[r2SCAN on HSE06 geometries] monoclinic hafnium oxide, N_{O}-S_{O}, charge 0, spin 1/2, on the O site with 4 Hf at a mean 2.20 Å and the O site with 3 Hf at a mean 2.08 Å, about C1 symmetry, nucleus: Hf with 6 O at 2.04 to 2.27 Å and 1 S at 2.43 Å, 4.15 Å from the atom with the most spin (remark: this charge is never the stable one): net spin within the atom's Voronoi cell = 0.010 electrons
[HSE06] rutile TiO2 (P42/mnm), Os on Ti's site, charge +1, spin 3/2, about D2h symmetry, nucleus: Ti with 6 O at 1.89 to 2.01 Å, 3.02 Å from the atom with the most spin, mean of 2 alike: net spin within the atom's Voronoi cell = 0.006 electrons, Ns↑ − Ns↓ in the atom's PAW sphere = 0.003 electrons, atomic p spin population ρp (PAW sphere) = 0.002 electrons, d contribution to the site's PAW-sphere spin magnetisation = 0.002 electrons
[HSE06] diamond cubic Si (Fd-3m), Al on Si's site next to Au on Si's site, charge 0, spin 1, about C3v symmetry, nucleus: Si with 4 Si at 2.34 to 2.36 Å, 3.91 Å from the atom with the most spin, mean of 6 alike (remark: the ground state is unsure): net spin within the atom's Voronoi cell = 0.035 electrons, Ns↑ − Ns↓ in the atom's PAW sphere = 0.001 electrons, atomic p spin population ρp (PAW sphere) = 0.011 electrons, d contribution to the site's PAW-sphere spin magnetisation = 0.003 electrons
[PBEsol on HSE06 geometries] HfSiO4 (I41/amd), Mn on Hf's site, charge -1, spin 2, about C2v symmetry, nucleus: Hf with 8 O at 2.01 to 2.28 Å, 3.64 Å from the atom with the most spin, mean of 2 alike: net spin within the atom's Voronoi cell = 0.004 electrons
[r2SCAN on HSE06 geometries] monoclinic ZrO2 (P21/c), Si on Zr's site next to Si on Zr's site, charge -1, spin 1/2, about C1 symmetry, nucleus: Zr with 7 O at 2.08 to 2.46 Å, with the most spin (remark: this charge is never the stable one): net spin within the atom's Voronoi cell = 0.307 electrons
[PBEsol on HSE06 geometries] ordered Hf₀.₅Zr₀.₅O₂ (Pc, monoclinic), La_{Zr}-Hᵢ, polar orthorhombic phase, Hf and Zr in alternate (001) planes, charge +1, spin 1/2, about C1 symmetry, nucleus: Hf with 7 O at 2.02 to 2.34 Å, 2.08 Å from the atom with the most spin (remark: a lower, rearranged state exists): net spin within the atom's Voronoi cell = -0.007 electrons
[HSE06] 4H-silicon carbide, Sc_{Si}-Vac_{C}, 4H polytype, charge -2, spin 1/2, on the hexagonal site of C and the quasi-cubic site of Si, about Cs symmetry, nucleus: Si with 3 C at 1.91 to 1.92 Å, 2.67 Å from the atom with the most spin: net spin within the atom's Voronoi cell = 0.021 electrons, Ns↑ − Ns↓ in the atom's PAW sphere = -0.003 electrons, atomic p spin population ρp (PAW sphere) = -0.005 electrons, d contribution to the site's PAW-sphere spin magnetisation = 0.005 electrons
[DD-PBE0 on HSE06 geometries] alpha-Al2O3 (R-3c), Pt on Al's site, charge 0, spin 1/2, about C1 symmetry, nucleus: Pt with 6 O at 2.00 to 2.19 Å, part of the defect and with the most spin: net spin within the atom's Voronoi cell = 0.633 electrons